Computed values

SiC (F-43m), under uniaxial strain perpendicular to (110), in-plane lattice parameters fixed / r2SCAN (remark: not checked against measurements) / theoretical strength in uniaxial strain, taken at the first true-stress peak: 57.4 GPa / nominal tensile strain at the stress maximum: 27 % / theoretical strength as a fraction of the constrained modulus: 0.107
Ru (Fm-3m), in uniaxial strain normal to (111), lateral lattice held / RPBE (remark: not checked against measurements; in r2SCAN an instability sets in before the peak) / theoretical strength in uniaxial strain, taken at the first true-stress peak: 47.7 GPa / nominal tensile strain at the stress maximum: 18 %